Computed values

[transition-state theory on ωB97M-V//r2SCAN+rVV10 with a CCSD(T) cluster correction] amorphous SiO2 with 4.1 OH per nm², etch step (*O)2SiF2 + H2O(g) → (*O)SiF2(OH) + *OH (H2O breaking the Si-O back bond), at a site where one Si atom starts bonded to F at 1.58, F at 1.58, O at 1.59, O at 1.61 Å, 1.45 nm² cell (remark: r2SCAN+rVV10 missed its lab check on barriers; one patch of a glass that a learned potential made; one site of one small amorphous model; the reference surface relaxed to a lower form; the surface is metastable, as it has a lower form): log10 of the reaction rate per free site (s⁻¹) from the gas at 1 Torr and 25 °C = -11.9, log10 of the reaction rate per free site (s⁻¹) from the gas at 1 Torr and 250 °C = -6.0, log10 of the reaction rate per free site (s⁻¹) from the gas at 1 Torr and 600 °C = -2.8, log10 k (k in s⁻¹) at 25 °C, starting from the adsorbed state = -5.1, log10 k (k in s⁻¹) at 250 °C, starting from the adsorbed state = 2.5
[transition-state theory on rev-vdW-DF2//r2SCAN+rVV10] Si(100)-(2×1), with one F on each dimer atom, etch step (*Ge)2(*GeF)SiF + HF(g) → (*Ge)2SiF2 + *GeHF (HF breaking the Si-Ge dimer bond; Ge in place of three of the site's Si neighbours), 1.18 nm² cell (remark: r2SCAN+rVV10 missed its lab check on barriers): log10 of the reaction rate per free site (s⁻¹) from the gas at 1 Torr and 25 °C = -11.5, log10 of the reaction rate per free site (s⁻¹) from the gas at 1 Torr and 250 °C = -5.3, log10 of the reaction rate per free site (s⁻¹) from the gas at 1 Torr and 600 °C = -1.8, log10 k (k in s⁻¹) at 25 °C, starting from the adsorbed state = -7.1, log10 k (k in s⁻¹) at 250 °C, starting from the adsorbed state = 1.5, log10 k (k in s⁻¹) at 600 °C, starting from the adsorbed state = 6.1